Computed values

At the r2SCAN level, a cubic sodium tungstate(100) slab shows a surface energy σ of 0.54 J m⁻².

According to r2SCAN, a ThOs₂P₂(103) slab [No. 129] has a surface energy σ of 1.61 J m⁻².

According to r2SCAN, the (101) surface of Cs2SrF4 [Pbam] has a surface energy σ of 0.30 J m⁻².

According to r2SCAN, a ScNiAl(001) slab [No. 63] (treated as non-magnetic) has a surface energy σ of 1.76 J m⁻².

According to r2SCAN, the (100) facet of LaWN₃ (lanthanum tungsten nitride) [No. 15] has a surface energy σ of 1.18 J m⁻².

According to r²SCAN+rVV10, a Mg₂CdTe₃(101) slab [No. 9] has a surface energy σ of 0.44 J m⁻².

According to r2SCAN, a MgZn₃Te₄(331) slab [No. 215] has a surface energy σ of 0.43 J m⁻².

At the PBEsol level, a FeNb₂O₃(221) slab [No. 123] shows a surface energy σ of 1.80 J m⁻².

According to r²SCAN+rVV10, a Pt₂BP₇F₂₄(100) slab [No. 6] has a surface energy σ of 0.09 J m⁻².

According to r2SCAN, an YMg₅Zn₁₄O(OH)₂₀F₁₉(110) slab [No. 1] has a surface energy σ of 0.69 J m⁻².

At the r2SCAN level, the (01-12) surface of Li4SrSi2S2 [P-3m1] (remark: may be polar) shows a surface energy σ of 0.64 J m⁻².

According to r2SCAN, a LiHfCu₄(311) slab [No. 216] has a surface energy σ of 1.66 J m⁻².